Simulation summary

[r2SCAN+rVV10] w-AlN(0001) capacitor (Pt(111) electrodes, shorted, V = 0), 8 cation planes thick, fcc Pt strained to fit the film, abrupt single-domain model, with 1/3 N removed for each outermost cation at its top interface, polarized toward the top interface, planes counted from the interface that the polarization points away from (remark: not checked against measurements; an electrode reconstructed): out-of-plane polar shift between the cation and anion sublattices at cation layer 7 = 0.55 Å
[r2SCAN+rVV10] short-circuited TaN(111)/Al₀.₆₇Sc₀.₃₃N(0001)/TaN(111) capacitor with a wurtzite film and Ta-terminated electrodes, 8 cation planes thick, ordered alloy with zigzag chains of the rarer cation, rock-salt TaN strained to fit the film, abrupt single-domain model, polarized from bottom to top, with one N vacancy in the outermost layer at the bottom interface, one per 55 Å², neutral cell, planes counted from the interface that the polarization points away from (remark: not checked against measurements; the electrode is strained by up to 5.4%; an electrode reconstructed): out-of-plane polar shift between the cation and anion sublattices at cation layer 7 = 0.49 Å, out-of-plane polar shift between the cation and anion sublattices at cation layer 8 = 0.46 Å
[r2SCAN+rVV10] a shorted capacitor of wurtzite Al0.67Sc0.33N (0001) between Ti-ended TiN(111) electrodes, 8 cation planes thick, ordered alloy with zigzag chains of the rarer cation, rock-salt TiN strained to fit the film, abrupt single-domain model, polarized from bottom to top, with one N moved from the film's outermost layer into the electrode at the top interface, one per 55 Å², neutral cell, planes counted from the interface that the polarization points away from (remark: not checked against measurements; the electrode is strained by up to 5.6%): out-of-plane polar shift between the cation and anion sublattices at cation layer 7 = 0.51 Å, out-of-plane polar shift between the cation and anion sublattices at cation layer 8 = 0.62 Å
[r2SCAN+rVV10] w-Al₀.₈₆Sc₀.₁₄N(0001) capacitor (Ir(111) electrodes, shorted, V = 0), 8-cation-layer monodomain film, minority cations ordered in zigzag chains, sharp interfaces, fcc Ir electrodes strained to the film lattice, layer index increasing in the direction of the polarization (remark: not checked against measurements): out-of-plane polar shift between the cation and anion sublattices at cation layer 7 = 0.57 Å, out-of-plane polar shift between the cation and anion sublattices at cation layer 8 = 0.60 Å
[r2SCAN+rVV10] short-circuited Au(001)/PbTiO₃(001)/Au(001) capacitor with a tetragonal P4mm film, 16-cation-plane film with TiO₂ bottom and PbO top terminations, fcc Au electrodes matched to the film in-plane lattice, sharp interfaces, single domain, P pointing to the top interface after spontaneously switching from the opposite state, planes counted from the bottom interface (remark: not checked against measurements; the electrode is strained by up to 5.7%): out-of-plane polar shift between the cation and anion sublattices at cation layer 7 = 0.28 Å, out-of-plane polar shift between the cation and anion sublattices at cation layer 8 = 0.36 Å, out-of-plane polar shift between the cation and anion sublattices at cation layer 9 = 0.28 Å, out-of-plane polar shift between the cation and anion sublattices at cation layer 10 = 0.36 Å, out-of-plane polar shift between the cation and anion sublattices at cation layer 11 = 0.28 Å, out-of-plane polar shift between the cation and anion sublattices at cation layer 12 = 0.36 Å